Simulation summary

We ran r²SCAN+rVV10 on tetragonal YSi2(101) on a HfGeO4(103) substrate and found that its minimum interfacial distance is 1.65 Å and its interface dipole barrier is -1.23 eV.
We ran r²SCAN+rVV10 on P-6m2 MoP(0001) on R-3m RbSmO2(0001) and found that its minimum interfacial distance is 3.29 Å and its interface dipole barrier is 4.63 eV.
We ran HSE06 + spin-orbit coupling on the junction between GaAs and AlGaP (Al content 68.75%) on a (001) GaAs substrate and found that its CBO (Al0.6875Ga0.3125P − GaAs) is -0.176 eV, its VBO (GaAs − Al0.6875Ga0.3125P) is 0.710 eV, its calculated bandgap of GaAs is 1.304 eV and its calculated bandgap of Al0.6875Ga0.3125P is 1.838 eV.
When the junction between GaAsSb (Sb content 56.25%) and InAlAs (In content 56.25%) on a (001) InP substrate is calculated with HSE06 + spin-orbit coupling, the CBO (In0.5625Al0.4375As − GaAs0.4375Sb0.5625) is -0.092 eV, the VBO (GaAs0.4375Sb0.5625 − In0.5625Al0.4375As) is 0.693 eV, the calculated bandgap of GaAs0.4375Sb0.5625 is 0.693 eV and the calculated bandgap of In0.5625Al0.4375As is 1.293 eV.